First-principles data

Calculations on Ir₂AuZn₈ [Cmmm] with r2SCAN yield a free-carrier plasma energy without interband screening of 4.92 eV, a minimum unscreened plasma energy over polarizations of 4.28 eV, a position of the lowest plasmon resonance of 14.54 eV, a localized surface plasmon resonance quality factor −ε1/ε2 at 633 nm of 0.46, an absorptance averaged over the solar spectrum in the opaque limit of 36 % and a T_lum (film thickness 10 nm) of 30 %.
With r2SCAN+rVV10, we obtain for KLuTe₂ [P6₃/mmc] an ab-plane hole mass of 0.38 m_e and a m*h,∥c of 9.6 m_e.
With r2SCAN+rVV10, we obtain for CaLa₆Se₈ [Fm-3m] a Re εr at 633 nm wavelength of 2.5 and an imaginary part of the dielectric function at 633 nm of 1.7.
With r2SCAN, we obtain for TlPuO [P4/nmm] a partial DOS of Tl 6s states at EF per eV and Tl atom of 0.048, a partial DOS of Tl 6p states at EF per eV and Tl atom of 0.53, a partial DOS of Pu 6d states at EF per eV and Pu atom of 0.33, a partial DOS of Pu 5f states at EF per eV and Pu atom of 1.58 and a partial DOS of O 2p states at EF per eV and O atom of 0.050.
With r2SCAN, we obtain for Cu₂SF [Imma] a ΔEf of -0.77 eV per atom.
With r2SCAN, we obtain for Zn₂Ga₉Al [P4/mmm] a Zn 3d electron count per atom (filled states) of 10, a Zn 3d-band center vs. EF (occupied states) of -7.71 eV, a Ga 4s electron count per atom (filled states) of 1.2, a Ga 4s-band center vs. EF (occupied states) of -5.50 eV, a Ga 4p electron count per atom (filled states) of 2.0 and a Ga 4p-band center vs. EF (occupied states) of -4.37 eV.
Calculations on Ca₂NAt [P6₃/mmc] with r2SCAN shifted to the HSE06 gap+SOC yield a refractive index at 589 nm (E ⊥ c) of 2.57 and a refractive index along the c axis at 589 nm of 2.68.
Calculations on MgZn₂Ga₂ [I4/mmm] with r2SCAN yield an electric field gradient (EFG) Vzz at magnesium nuclei of 0.48 ×10²¹ V/m², a magnesium electric field gradient (EFG) asymmetry parameter of 0.00, a Mg quadrupolar coupling constant CQ (absolute value) of 2.31 MHz, a maximum magnesium nuclear quadrupole resonance (NQR) frequency of 0.693 MHz, an electric field gradient (EFG) Vzz at zinc nuclei of -1.18 ×10²¹ V/m² and a zinc electric field gradient (EFG) asymmetry parameter of 0.00.
Calculations on Ba₅P₄ [Cmce] with r2SCAN+rVV10 yield a G of 19.7 GPa, a Young's modulus of 50.5 GPa, a Poisson's coefficient ν of 0.28, a D_calc of 4.63 g/cm3, a bulk modulus −V(∂P/∂V) of 38.8 GPa and an elastic anisotropy index Aᵁ of 0.59.
With r2SCAN+rVV10, we obtain for Na₆SnCl₈ [Fm-3m] an average Bader volume of Na of 9.2 Å3, an average Bader volume of Sn of 21.3 Å3 and an average Bader volume of Cl of 34.5 Å3.
With r2SCAN, we obtain for K₂CAsPO₇ [P2₁/m] a shortest C–O distance of 1.23 Å, a shortest P–O distance of 1.49 Å, a shortest As–O distance of 1.82 Å and a shortest K–O distance of 2.62 Å.
Calculations on CaCoRhSi₂ [I-4m2] with r2SCAN (remark: metallic, and in good metals electrons carry most of the heat) yield a K/G of 1.48, a longitudinal acoustic velocity of 6.63 km s⁻¹, a speed of sound (transverse waves) of 3.95 km s⁻¹, an average sound velocity of 4.37 km s⁻¹, a characteristic Debye temperature Θ of 520 K and a minimum lattice thermal conductivity κ_min of 1.3 W m⁻¹ K⁻¹.
With r2SCAN, we obtain for Ba₂Ag(BO₃)₂ [C2/m] a bandgap pressure coefficient αP of 0.1 meV/GPa, a calculated bandgap volume deformation potential αV of 0.00 eV, a calculated V(∂Eg^dir/∂V) of -0.66 eV, a relative change in magnetic moment per unit volumetric strain, (dM/M)/(dV/V) of -0.52 and a bulk modulus −V(∂P/∂V) of 58.5 GPa.
Calculations on Ba₂HgO₃ [R-3m] with r2SCAN shifted to the HSE06 gap yield a photon energy hν at the 1 per micron onset of direct absorption of 3.64 eV, a calculated optical absorption onset relative to Eg of 0.13 eV, a photon energy hν at the 10 per micron onset of direct absorption of 3.92 eV, a linear absorption coefficient (direct transitions, 589 nm) of 0.00 per μm and an ideal solar conversion efficiency of a 0.5 micron thick PV cell without phonon-assisted absorption of 0.9 %.
Calculations on C5H3N3OS [C2/c] with r2SCAN+rVV10 yield a mh at 3° to the (001) plane normal of 1.2 m_e, an effective hole mass along a direction 3° from the a axis of 2.1 m_e and a hole mass along the b-axis of 7.9 m_e.
Calculations on Y3Co2Ga9 [Immm] with r2SCAN (remark: metallic, and in good metals electrons carry most of the heat) yield a K/G of 1.39, a longitudinal acoustic velocity of 5.18 km s⁻¹, a speed of sound (transverse waves) of 3.14 km s⁻¹, an average sound velocity of 3.47 km s⁻¹, a characteristic Debye temperature Θ of 401 K and a minimum lattice thermal conductivity κ_min of 0.96 W m⁻¹ K⁻¹.
Calculations on BiSb₇ [Pm] with r2SCAN+rVV10 yield an elastic tensor component C11 of 111 GPa, an elastic tensor component C12 of 7.3 GPa, an elastic tensor component C13 of 8.9 GPa, an elastic tensor component C22 of 95.6 GPa, an elastic tensor component C23 of 44.4 GPa and an elastic tensor component C33 of 54.9 GPa.
With r2SCAN+rVV10, we obtain for PbTe [I4/mmm] a centroid of the occupied Te 5p PDOS (E_VBM = 0) of -2.36 eV.
Calculations on SbPS₄ [P-1] with HSE06 yield a calculated band gap of 2.75 eV.
With r2SCAN, we obtain for Ti3CrAl2 [Cmmm] an average Bader volume of Ti of 11.9 Å3, an average Bader volume of Cr of 17.6 Å3 and an average Bader volume of Al of 19.0 Å3.
Calculations on Cs4LaAc3S8 [R-3m] with r2SCAN+rVV10 yield a mean atomic volume of 34.0 A^3/atom.
With r2SCAN+rVV10, we obtain for Tl₃Y₂PaS₆ [C2/m] a Pa atomic magnetic moment μ(Pa) of 0.96 Bohr magnetons.
With r2SCAN, we obtain for Y₄Fe₇Ge₆ [Im-3m] an average Bader volume of Y of 14.6 Å3, an average Bader volume of Fe of 14.9 Å3 and an average Bader volume of Ge of 21.2 Å3.
Calculations on Sr₃SnRuO₇ [I4mm] with r2SCAN yield a ⟨μ_spin(Ru)⟩ including induced moments of 2.04 Bohr magnetons.